Formula  Symmetry  Case  Method  Result
LaCrGe3  P63/mmc  Sr incorporated on the La sublattice, with 25% strontium  DFT-PBEsol  a-axis lattice constant 6.131 angstrom; lattice parameter c 5.679 angstrom; average of the 12 shortest interatomic distances from the doping site 3.151 angstrom; ΔV/V (per-atom volumes) 0.666 %
BaNi2As2  C2/m  -  DFT-PBEsol  a-axis lattice constant 12.10 angstrom; b-axis lattice constant 4.113 angstrom; lattice parameter c 4.143 angstrom; calculated density 6.906 g/cm^3; avg. NN distance r_NN 2.528 angstrom; lattice parameter β (conventional cell) 109.3 deg
Zn3InAlO6  R3m  -  DFT-PBEsol  a-axis lattice constant 3.250 angstrom; lattice parameter c 41.29 angstrom
ordered W0.5Mo0.5Te2  Cm  -  r2SCAN+rVV10  a-axis lattice constant 14.40 angstrom; b-axis lattice constant 3.545 angstrom; lattice parameter c 6.142 angstrom; calculated density 8.454 g/cm^3; avg. NN distance r_NN 2.721 angstrom; lattice parameter β (conventional cell) 98.17 deg
Bi2Sb2SeTe5  Pm  -  PBE+D3(BJ)  a-axis lattice constant 7.415 angstrom; b-axis lattice constant 4.285 angstrom; lattice parameter c 10.27 angstrom; calculated density 7.218 g/cm^3; avg. NN distance r_NN 3.034 angstrom; lattice parameter β (conventional cell) 103.7 deg
TaMoCo2  Cmmm  Pd substituting for Co, 25% Pd  DFT-PBEsol  a-axis lattice constant 5.361 angstrom; b-axis lattice constant 7.544 angstrom; lattice parameter c 2.698 angstrom; average of the 12 shortest interatomic distances from the doping site 2.682 angstrom; ΔV/V (per-atom volumes) 4.515 %
In3Al3P2Sb4  P3m1  Si incorporated on the P sublattice (next to 4 Al), with 25% silicon  DFT-PBE  a-axis lattice constant 4.375 angstrom; lattice parameter c 21.76 angstrom; average of the 4 shortest interatomic distances from the doping site 2.552 angstrom; ΔV/V (per-atom volumes) 0.620 %
PdF4  I41md  Pt substituting for Pd, 1 in 6  DFT-PBEsol  a-axis lattice constant 6.598 angstrom; lattice parameter c 5.911 angstrom; average of the 6 shortest interatomic distances from the doping site 1.943 angstrom; ΔV/V (per-atom volumes) 0.360 %